Calculated properties

When the As vacancy in cubic boron arsenide [F$\bar{4}$3m] (charge state +1, free-carrier scattering neglected, defect concentration 1 × 10²⁰ cm⁻³, T = 300 K, RTA) is calculated with HSE06 (partly with r2SCAN force constants) + T-matrix and Boltzmann transport (remark: the same calculation in r2SCAN missed its lab check on dopants that give free carriers; from a small supercell, whose images affect the defect strongly; a lower structure may have been missed; this charge state may not be the stable one), the 50% accumulation frequency of the lattice thermal conductivity is 1.7 THz and the Λ$_{ph}$ at 50% cumulative κ$_{ph}$ is 850 nm. We ran PBEsol (partly with r2SCAN force constants) + T-matrix and Boltzmann transport on As on Al's site in zinc-blende AlP [F-43m] (charge +2, no free-carrier scattering, 1e20 defects/cm³) (remark: the same calculation in r2SCAN missed its lab check on dopants that give free carriers; the defect's scattering is probably a little low) and found that its mode-averaged phonon-defect scattering rate at 1 THz with only the interatomic force constants (IFCs) perturbed is 0.028 ns⁻¹, its mode-averaged phonon-defect scattering rate at 1.5 THz with only the interatomic force constants (IFCs) perturbed is 0.20 ns⁻¹, its mode-averaged phonon-defect scattering rate at 2 THz with only the interatomic force constants (IFCs) perturbed is 0.76 ns⁻¹, its mode-averaged phonon-defect scattering rate at 3 THz with only the interatomic force constants (IFCs) perturbed is 17 ns⁻¹, its mode-averaged phonon-defect scattering rate at 4 THz with only the interatomic force constants (IFCs) perturbed is 56 ns⁻¹ and its mode-averaged phonon-defect scattering rate at 6 THz with only the interatomic force constants (IFCs) perturbed is 42 ns⁻¹. When a lone In ad-atom on Cu(111) is calculated with transition-state theory on PBEsol with r2SCAN+rVV10's prefactor (remark: the same calculation in r2SCAN+rVV10 missed its lab check on barriers; only a scale, as the barrier is under 3 kT), the adatom hop rate per path along the easy diffusion direction at 25 °C is 2.4e+11 s⁻¹, the adatom hop rate per path along the easy diffusion direction at 100 °C is 3.1e+11 s⁻¹, the adatom hop rate per path along the easy diffusion direction at 250 °C is 4.1e+11 s⁻¹ and the adatom hop rate per path along the easy diffusion direction at 400 °C is 4.8e+11 s⁻¹. When the gas-phase ion-pair formation e⁻ + SeH(iPr) → SeH⁻ + iPr⁺ + e⁻ is calculated with r2SCAN-D4//ωB97X-D3(BJ) (remark: not checked against measurements), the thermodynamic threshold energy at 0 K is 7.66 eV. When a Zn atom (neighbours O at 1.92, 1.93, 2.13 and 2.18 Å; nearest metal Zn at 2.86 Å; 2.14 Å from the defect) at an O vacancy (charge +1; the missing O was bonded to 1 Ga and 3 Zn; nearest metals Ga at 1.8 Å, Zn at 1.9 Å, Zn at 2.1 Å, Zn at 2.6 Å and Ga at 3.1 Å) in amorphous phase of In-Ga-Zn-O with 1:3:6 cation stoichiometry is calculated with DFT-r2SCAN (remark: not checked against measurements; a learned potential made the glass; the isotropic part lacks core polarization; this form is never the stable one in HSE06), the ⁶⁷Zn isotropic hyperfine parameter A$_{iso}$ is 35.3 MHz, the principal ⁶⁷Zn hyperfine coupling constant of smallest magnitude is 33.3 MHz, the intermediate-magnitude principal component of the zinc-67 hyperfine interaction is 33.6 MHz and the principal ⁶⁷Zn hyperfine coupling constant of largest magnitude is 39.1 MHz. When a two-atom system of uncharged K and Te in free space (lowest electronic state identified) is calculated with scalar-relativistic r2SCAN, the HOMO level at 0.6 Å separation is -3.71 eV, the HOMO level at 0.7 Å separation is -3.23 eV, the HOMO level at 0.8 Å separation is -3.51 eV, the HOMO level at 0.9 Å separation is -4.53 eV, the HOMO level at 1 Å separation is -3.93 eV and the HOMO level at 1.1 Å separation is -2.85 eV. When gaseous OSiMe3 (name: trimethylsiloxyl radical) is calculated with binary-encounter-Bethe (BEB) theory on Hartree-Fock orbitals with an ωB97M-V threshold, the maximum total electron ionization cross section σ$_{max}$ is 12.5 Å². When the band of the O-H stretch of hydrogen-bonded OH bonded to two Hf (the higher in wavenumber of 2 such; one mode per cell) at the reacting site before the step (O)2HfCl2* + H2O → (O)2HfCl(OH)* + HCl (earlier: HfCl4 binds at O-H and loses Cl as HCl, then the grafted group loses Cl as HCl to another O-H) on hydroxyl-terminated monoclinic HfO$_2$($\bar{1}$11) with 2.3 terminal and 2.3 bridged OH per nm² (computational cell 1.3 nm² in area) is calculated with rev-vdW-DF2 (remark: such values missed their lab check in r2SCAN+rVV10), the harmonic vibrational wavenumber ν̃ is 3296 cm^-1.